Simulation summary

## cubic yttrium oxide, oxygen self-interstitial (O_{i}), charge -1, spin 1/2, about C1 symmetry, nucleus: Y with 6 O at 2.24 to 2.30 Å, 4.21 Å from the atom with the most spin
r2SCAN on HSE06 geometries results
remark: this charge is never the stable one; the isotropic part lacks core polarization
A_iso(⁸⁹Y): -3.52 MHz
anisotropic ⁸⁹Y hyperfine parameter b (A∥ = a + 2b): -1.51 MHz